DFT results

DFT-PBEsol predicts that ZnSc2O4 in Fd-3m (remark: without LO-TO splitting) has a top optical phonon of 620 cm⁻¹.
PBEsol+SOC predicts that cubic vanadium iron cobalt germanide (VFeCoGe) in F-43m, No. 216 (at the lattice parameters of VFeCoSi) has a density of states within about 0.2 eV of the Fermi level of 0.540 states/eV per atom, a largest spin moment on one atom of 1.009 μB and a largest orbital moment on one atom, in size of 0.024 μB.
DFT-r2SCAN gives Zr2MoAu in P4/mmm (+2.25% shear strain between [100] and [001]) (remark: without LO-TO splitting) a top optical phonon of 229 cm⁻¹.
DFT-r2SCAN predicts that infinite-layer CaCuO2 (+1% (100) biaxial strain) has a density of states within about 0.2 eV of the Fermi level of 0.173 states/eV per atom, a mean Fermi velocity of 6.819 10⁵ m/s, an energy relative to the unstrained cell of 1.699 meV/atom and a mean in-plane stress, positive in tension of 2.276 GPa.
DFT-HSE06 gives YScNb2O8 in P2 a density of 5.135 g/cm³, a mean distance to the nearest neighbour of 1.946 Å, a lattice constant a of 4.962 Å, a lattice constant b of 5.661 Å, a lattice constant c of 5.162 Å and a β of the conventional cell of 93.02 °.
DFT-HSE06 gives KRbNa2Se2 in P4mm a computed smallest direct gap of 2.978 eV.
SOGGA11 predicts that KAlGeO4 in I-4 has a computed smallest direct gap of 4.438 eV.
rVV10 predicts that trigonal S2Se2Te2Ti3 in P3m1, No. 156 has a lowest optical phonon at the zone centre (negative if imaginary) of 21.11 cm⁻¹.
DFT (LDA) gives monoclinic Pt-Cd compound PtCd3 in C2/m, No. 12 a density of states within about 0.2 eV of the Fermi level of 0.351 states/eV per atom and a mean Fermi velocity of 8.826 10⁵ m/s.
RPA@r2SCAN gives PbMgS2 in R-3m an energy of formation of -1.20 eV per atom.
DFT-HSE06 gives orthorhombic barium tantalum oxide (Ba2Ta2O7) in Imma, No. 74 a computed smallest direct gap of 4.772 eV.
DFT-r2SCAN gives tetragonal scandium telluride (Sc2Te) in I4/mmm, No. 139 (-1.5% (001) biaxial strain) (remark: without LO-TO splitting) a top optical phonon of 297 cm⁻¹.